Q: What does r²SCAN give for NaO3 (Imm2)?
A: The magnetic moment is 0.00 μ_B/atom.

Q: What does r²SCAN give for KNa2CrH6 (P21/c)?
A: The m_e*[010] is 0.48 m₀, the electron effective mass along the a axis is 0.89 m₀ and the conduction-band effective mass normal to the (001) plane is 1.3 m₀.

Q: What does r2SCAN+rVV10 give for Ca(OH)2 (calcium dihydroxide) (P-3m1)?
A: The hole effective mass in the ab plane is 1.6 m₀ and the m_h* along c is 3.7 m₀.

Task: estimate the r2SCAN with spin–orbit coupling result for C11H4O3S2 (P21).
Answer: E_g (r2SCAN+SOC) 1.25 eV

Task: estimate the r²SCAN result for Ca2Pd3Cu (R-3m).
Answer: absolute value of the nuclear quadrupole coupling constant of palladium 198 MHz, highest Pd NQR frequency 56.9 MHz, Cu-site V_zz -5.13 ×10²¹ V/m², quadrupole asymmetry parameter for copper 0.00, absolute value of the nuclear quadrupole coupling constant of copper 27.3 MHz and highest Cu NQR frequency 13.6 MHz

Q: What does r²SCAN give for LaNi2Ga3 (Cmcm)?
A: The DOS at the Fermi level is 0.46 per eV per atom.

Task: estimate the r²SCAN result for Sc3B4 (Immm).
Answer: DOS at the Fermi level 0.41 per eV per atom

Q: What does r²SCAN give for Cs2PaO4 (I4/mmm)?
A: The Cs-site V_zz is 0.97 ×10²¹ V/m², the quadrupole asymmetry parameter for cesium is 0.00, the absolute value of the nuclear quadrupole coupling constant of cesium is 0.080 MHz and the highest Cs NQR frequency is 0.017 MHz.

Q: What does r²SCAN give for the 119Sn Mössbauer resonance in MgPdAuSn (F-43m)?
A: The isomer shift at Sn nuclei (CaSnO3 or SnO2 standard) is 1.73 mm/s and the tin quadrupole splitting Δ is 0.00 mm/s.

Task: estimate the r2SCAN shifted to the HSE06 gap result for Pb3Zn3WO6(PO4)2 (P321).
Answer: n_∞ 2.00, high-frequency relative permittivity 4.01, refractive index n (λ = 589 nm) 2.06, long-wavelength birefringence 0.020, birefringence at a wavelength of 589 nm 0.026 and V-number 25

Task: estimate the r2SCAN+rVV10 shifted to the HSE06 gap result for Ca3PCl3 (Pm-3m).
Answer: n_∞ 2.02, high-frequency relative permittivity 4.09, refractive index n (λ = 589 nm) 2.15, V-number 7.6, direct absorption edge (α = 1 μm⁻¹) 2.75 eV and calculated offset of the absorption onset above the band gap 0.00 eV

Q: What does r²SCAN give for Zr2Ni3Si (R-3m)?
A: The heat of formation is -0.61 eV atom⁻¹.

Q: What does r²SCAN give for V6FeCo (P4/mmm)?
A: The ε″ (interband, 0.5 eV) is 103, the ε″ (interband, 0.75 eV) is 77, the ε″ (interband, 1 eV) is 64, the ε″ (interband, 1.25 eV) is 49, the ε″ (interband, 1.5 eV) is 41 and the ε″ (interband, 2 eV) is 39.

Task: estimate the r2SCAN+U shifted to the HSE06 gap result for double perovskite Ca2CoReO6.
Answer: n_∞ 2.66, high-frequency relative permittivity 7.05, refractive index n (λ = 589 nm) 1.83, long-wavelength birefringence 0.354, birefringence at a wavelength of 589 nm 0.570 and direct absorption edge (α = 1 μm⁻¹) 1.19 eV

Task: estimate the r2SCAN+U+rVV10 result for KNa2MnCl6 (P1).
Answer: effective electron mass at 27° to the [10−1] direction 9.2 m₀ and effective electron mass at 9° to the [011] direction 16 m₀

Q: What does r²SCAN give for MgInSn2 (P4/mmm)?
A: The ε″ (interband, 3 eV) is 8.4 and the ε″ (interband, 5 eV) is 1.9.

Q: What does r²SCAN give for CaAg4Al (Cmmm)?
A: The B_0 is 78 GPa.

Q: What does r2SCAN+rVV10 give for GeO2N (P2/m)?
A: The Ge-site V_zz is -8.62 ×10²¹ V/m², the quadrupole asymmetry parameter for germanium is 0.56, the absolute value of the nuclear quadrupole coupling constant of germanium is 40.9 MHz, the highest Ge NQR frequency is 6.63 MHz, the N-site V_zz is -11.4 ×10²¹ V/m² and the quadrupole asymmetry parameter for nitrogen is 0.03.

Q: What does r2SCAN+rVV10 give for C14H12CoN4O5 (C2/m)?
A: The convex hull distance ΔE_hull is 243 meV/atom, the cohesion energy is 5.12 eV atom⁻¹ and the calculated density is 1.76 g cm⁻³.

Task: estimate the r2SCAN+rVV10 result for SrYAgTe2S (Cmcm).
Answer: energy spacing of the two uppermost valence bands 0.01 eV

Q: What does r²SCAN give for theta-tantalum(III) nitride?
A: The ε″ (interband, 0.5 eV) is 8.4, the ε″ (interband, 0.75 eV) is 6.8, the ε″ (interband, 1 eV) is 5.9, the ε″ (interband, 1.25 eV) is 5.5, the ε″ (interband, 1.5 eV) is 5.7 and the ε″ (interband, 2 eV) is 9.3.

Q: What does r²SCAN give for Ca3Pt7Si4 (C2/m)?
A: The heat of formation is -1.00 eV atom⁻¹.

Q: What does r²SCAN give for SrCaSn (F-43m)?
A: The electron density-of-states effective mass is 1.1 m₀, the CB effective density of states at 300 K is 2.8e+19 cm⁻³, the energy separation to the next conduction band is 1.05 eV, the hole effective mass m_p* is 2.1 m₀, the valence band DOS mass is 15 m₀ and the effective DOS N_v (T = 300 K) is 1.5e+21 cm⁻³.

Q: What does r2SCAN+U give for TlPuCl6 (R-3)?
A: The ⟨q_Bader⟩(Tl) is 0.83 e, the ⟨q_Bader⟩(Pu) is 2.30 e and the ⟨q_Bader⟩(Cl) is -0.52 e.